DFT results

Calculations on one Ni adatom on unsupported graphene with one missing C atom, under 6% biaxial tension with rev-vdW-DF2 on r2SCAN+rVV10 geometries (remark: the same calculation in r2SCAN+rVV10 missed its lab check) yield an E_ads at the most favorable site, referenced to the isolated atom, positive for binding of 7.65 eV and a ΔE at the most stable site, relative to an adatom on the defect-free sheet of -5.50 eV. With r2SCAN-D4//ωB97X-D3(BJ), we obtain for the gas-phase dissociative electron attachment e⁻ + PH2(OEt) → PH2 + OEt⁻ (remark: not checked against measurements) a thermodynamic threshold (T = 0 K) of 1.55 eV. With HSE06 on r2SCAN+rVV10 geometries, we obtain for a free-standing (011) slab of polar orthorhombic (Pca21) Hf0.5Zr0.5O2 with 6 cation layers (polarization along the c axis, alternating Hf/Zr layers, per 37 Å² surface cell: 3 adsorbed H2O per side, 1 H⁺ moved from the positive to the negative side) (remark: not checked against measurements; some molecules are loosely bound and turn easily; sensitive to the arrangement of H; the k-mesh can miss a band edge) a χ (bulk CBM, P⁺ surface) of 1.52 eV and a bulk-referenced electron affinity (negative polarization face) of 1.74 eV. Calculations on SiF2 adsorbed on the Mo (321) facet with detailed balance with unit sticking on rev-vdW-DF2 (remark: this method missed its lab check on binding energies) yield a log10 k_des(200 °C) in s⁻¹ of -13.8, a log10 k_des(300 °C) in s⁻¹ of -8.5 and a log10 k_des(400 °C) in s⁻¹ of -4.8.